r²SCAN predicts that Dy-doped tetragonal (P42/nmc) Hf0.5Zr0.5O2 with Dy on 18.8% of cation sites and compensating vacancies on 4.69% of O sites (zero pressure, one Hf13Zr13Dy6O61 SQS) (remark: not checked against measurements; the tetragonal cell is distorted, and is tetragonal only on average; nearer to cubic than to tetragonal) has a min(apc, bpc, cpc) of 5.144 Å, an intermediate edge length of the pseudocubic cell of 5.154 Å and a largest of the three pseudocubic cell lengths of 5.156 Å.
r²SCAN predicts that the antipolar Pbca phase of ZrO2 with Sc substituted on 12.5% of the cation sites and 3.12% of the O sites vacant for charge compensation (zero pressure, one Zr28Sc4O62 SQS) (remark: not checked against measurements) has a min(apc, bpc, cpc) of 5.056 Å, an intermediate edge length of the pseudocubic cell of 5.123 Å and a largest of the three pseudocubic cell lengths of 5.230 Å.
LDA gives P21/c Hf0.5Zr0.5O2 with 18.8% of the cations replaced by Y, charge-balanced by O vacancies at 4.69% site concentration (zero pressure, one Hf13Zr13Y6O61 SQS) a min(apc, bpc, cpc) of 5.140 Å, an intermediate edge length of the pseudocubic cell of 5.172 Å and a largest of the three pseudocubic cell lengths of 5.271 Å.
LDA predicts that Sr-doped tetragonal (P42/nmc) Hf0.5Zr0.5O2 with Sr on 6.25% of cation sites and compensating vacancies on 3.12% of O sites (zero pressure, one Hf15Zr15Sr2O62 SQS) (remark: not checked against measurements; the tetragonal cell is distorted, and is tetragonal only on average) has a min(apc, bpc, cpc) of 5.060 Å, an intermediate edge length of the pseudocubic cell of 5.072 Å and a largest of the three pseudocubic cell lengths of 5.110 Å.
r2SCAN+rVV10 gives Zn-doped Pbcn HfO2 (9.38 cat.% Zn) with compensating O vacancies on 4.69% of O sites (zero pressure, one Hf29Zn3O61 SQS) (remark: not checked against measurements) a min(apc, bpc, cpc) of 4.916 Å, an intermediate edge length of the pseudocubic cell of 5.195 Å and a largest of the three pseudocubic cell lengths of 5.670 Å.
LDA predicts that antipolar orthorhombic ZrO2 (space group Pbca) in which lanthanum and cerium substitute for 12.5% and 6.25% of the cations, respectively, and 3.12% of the oxygen sites are left empty to compensate (zero pressure, one Zr26La4Ce2O62 SQS) (remark: not checked against measurements; the antipolar phase is strongly distorted) has a min(apc, bpc, cpc) of 5.119 Å, an intermediate edge length of the pseudocubic cell of 5.142 Å and a largest of the three pseudocubic cell lengths of 5.227 Å.
r²SCAN predicts that antipolar orthorhombic Hf0.5Zr0.5O2 (space group Pbca) in which yttrium and gadolinium substitute for 3.12% and 3.12% of the cations, respectively, and 1.56% of the oxygen sites are left empty to compensate (zero pressure, one Hf15Zr15YGdO63 SQS) (remark: not checked against measurements) has a min(apc, bpc, cpc) of 5.044 Å, an intermediate edge length of the pseudocubic cell of 5.110 Å and a largest of the three pseudocubic cell lengths of 5.265 Å.
r²SCAN predicts that P21/c Hf0.5Zr0.5O2 with 3.12% of the cations replaced by Zn, charge-balanced by O vacancies at 1.56% site concentration (epitaxial constraint: polar phase (111), biaxial strain -2%, orientation of lowest energy for this phase, 1 SQS, Zr16Hf15ZnO63) (remark: not checked against measurements; the monoclinic phase is strongly distorted) has a min(apc, bpc, cpc) of 5.056 Å, an intermediate edge length of the pseudocubic cell of 5.166 Å and a largest of the three pseudocubic cell lengths of 5.362 Å.
LDA gives the antipolar Pbca phase of ZrO2 with Gd substituted on 6.25% of the cation sites and 1.56% of the O sites vacant for charge compensation (epitaxial constraint: polar phase (111), biaxial strain -1%, orientation of lowest energy for this phase, 1 SQS, Zr30Gd2O63) (remark: not checked against measurements) a min(apc, bpc, cpc) of 4.995 Å, an intermediate edge length of the pseudocubic cell of 5.048 Å and a largest of the three pseudocubic cell lengths of 5.200 Å.
r²SCAN predicts that baddeleyite-type (P21/c) HfO2 with 1.56% of O sites left empty and no charge compensation of the vacancies (sharing the in-plane lattice of the polar phase's (111) film at +2% biaxial strain, in the orientation where its own energy is lowest, Hf32O63 computational cell) (remark: not checked against measurements) has a min(apc, bpc, cpc) of 4.942 Å, an intermediate edge length of the pseudocubic cell of 5.106 Å and a largest of the three pseudocubic cell lengths of 5.310 Å.
LDA predicts that P21/c HfO2 with 18.8% of the cations replaced by Lu, charge-balanced by O vacancies at 4.69% site concentration (zero pressure, one Hf26Lu6O61 SQS) (remark: not checked against measurements) has a min(apc, bpc, cpc) of 5.111 Å, an intermediate edge length of the pseudocubic cell of 5.141 Å and a largest of the three pseudocubic cell lengths of 5.252 Å.
LDA predicts that Ce-doped monoclinic Hf0.5Zr0.5O2 (P21/c) with 6.25% of cation sites substituted (epitaxial constraint: polar phase (111), biaxial strain +2%, orientation of lowest energy for this phase, 1 SQS, Hf15Zr15Ce2O64) (remark: not checked against measurements) has a min(apc, bpc, cpc) of 4.935 Å, an intermediate edge length of the pseudocubic cell of 5.077 Å and a largest of the three pseudocubic cell lengths of 5.303 Å.